| crystal | system | functional | remark | result |
|---|---|---|---|---|
| α-cristobalite SiO2(101) with a single-silanol density of 4.9 nm⁻² | reaction O-H* + SiMe3(NHSiMe3) + H2O → O-SiMe3* + SiMe3(NH2) + H2O (first ligand exchange), lateral cell size 1.63 nm² | r2SCAN+rVV10 | this method missed its lab check on barriers; a lower path may exist | activation barrier (from the adsorbed state) 0.92 eV; transition-state energy (relative to the separated reactants) -0.68 eV; reverse barrier (from the adsorbed products) 1.67 eV; overall barrier (largest rise from any state to a later one, desorption included) 1.60 eV |
| Si0.5Ge0.5(100)-(2×1) with one H per dimer atom | etch step H2O2(g) → H2O (near the surface, with no covalent bond to it) + O (on the site's own Ge and its neighbour Si), with the surface's Ge-Si (the named bond) parted (the first reaction of H2O2 near the Ge-Si dimer bond of (*Si)2(*SiH)GeH), near the site: one Si atom starts bonded to H at 1.49, Ge at 2.38, Ge at 2.39, Ge at 2.44 Å, 1.22 nm² cell | r2SCAN+rVV10 | this method missed its lab check on barriers; another bond may react more easily; one random arrangement of the alloy | activation barrier (from the adsorbed state) 0.68 eV; transition-state energy (relative to the separated reactants) 0.42 eV; reverse barrier 5.16 eV; overall barrier (largest rise from any state to a later one) 0.68 eV |
| germanium (100) surface in the 2×1 reconstruction with one bromine atom at each end of every dimer | etch step (*Ge)2GeBr2 + HBr(g) → (*Ge)GeBr3 + *GeH (HBr breaking the Ge-Ge back bond; once the site has reacted with 1 HBr), 1.28 nm² slab model | HSE06-D3(BJ)//r2SCAN+rVV10 | r2SCAN+rVV10 missed its lab check on barriers; a higher saddle may lie on the way; includes the strain of a crowded layer | activation barrier (from the adsorbed state) 1.70 eV; transition-state energy (relative to the separated reactants) 1.41 eV; reverse barrier 1.59 eV; overall barrier (largest rise from any state to a later one) 1.70 eV |
| β-Si3N4(0001) with a mixed termination of 6.0 NH and 6.0 F per nm² | etch step (*N)SiF3 + CH3F(g) → *N(CH3) + SiF4(g) (CH3F breaking the last Si-N back bond; once the site has reacted with 2 HF), 1.50 nm² slab model | r2SCAN+rVV10 | this method missed its lab check on barriers | activation barrier (from the adsorbed state) 3.11 eV; transition-state energy (relative to the separated reactants) 2.67 eV; reverse barrier (from the adsorbed products) 3.78 eV; overall barrier (largest rise from any state to a later one, desorption included) 3.11 eV |
| chlorinated α-Al2O3(0001) with surface densities of 5.1 nm⁻² terminal Cl and 5.1 nm⁻² bridging OH | reaction O-H* + AlCl3 → O-AlCl2* + HCl (first ligand exchange), lateral cell size 1.37 nm² | r2SCAN+rVV10 | this method missed its lab check on barriers; a higher saddle may lie on the way | activation barrier (from the adsorbed state) 1.71 eV; transition-state energy (relative to the separated reactants) 0.97 eV; reverse barrier (from the adsorbed products) 1.29 eV; overall barrier (largest rise from any state to a later one, desorption included) 1.71 eV |
| fluorinated monoclinic HfO2(-111), with 18.3 F per nm² | ligand transfer F* + SiCl(CH3)3 → Cl* + SiF(CH3)3, which hands Cl to a top Hf atom (originally bonded to 5 F and 3 O), 1.31 nm² cell | r2SCAN+rVV10 | this method missed its lab check on barriers; a lower path may exist; a surface atom is also pulled from its site; the starting site has a lower form; the surface is metastable, as it has a lower form | activation barrier (from the adsorbed state) 1.53 eV; transition-state energy (relative to the separated reactants) 0.92 eV; reverse barrier (from the adsorbed products) 0.72 eV; overall barrier (largest rise from any state to a later one, desorption included) 1.53 eV |
| Si(111) with a monolayer of H (one on each outermost Si atom) | etch step (*Si)3Si(OCH3) + H2O(g) → (*Si)2Si(OCH3)(OH) + *SiH (H2O breaking the Si-Si back bond), 1.15 nm² slab model | HSE06-D3(BJ)//r2SCAN+rVV10 | r2SCAN+rVV10 missed its lab check on barriers | activation barrier (from the adsorbed state) 2.02 eV; transition-state energy (relative to the separated reactants) 1.75 eV; reverse barrier 1.66 eV |
| LiF (100) | ligand transfer F* + SiFCl3 → Cl* + SiF2Cl2, which hands Cl to a top Li atom (originally bonded to 5 F), A = 1.18 nm² per surface cell | r2SCAN+rVV10 | this method missed its lab check on barriers; a lower path may exist; the saddle may be that of another motion | activation barrier (from the adsorbed state) 0.85 eV; transition-state energy (relative to the separated reactants) 0.42 eV; reverse barrier (from the adsorbed products) 0.99 eV; overall barrier (largest rise from any state to a later one, desorption included) 0.85 eV |
| 3C-SiC(001) (2×1), H-covered apart from the site | reaction SiH3CH3(g) → SiH2CH3* + H* (dissociative adsorption) at the two atoms of one dimer (bare Si and bare Si), lateral cell area of 1.52 nm² | RPBE//r2SCAN+rVV10 | r2SCAN+rVV10 missed its lab check on barriers | activation barrier (from the adsorbed state) 0.26 eV; transition-state energy (relative to the separated reactants) 0.25 eV; reverse barrier 2.45 eV |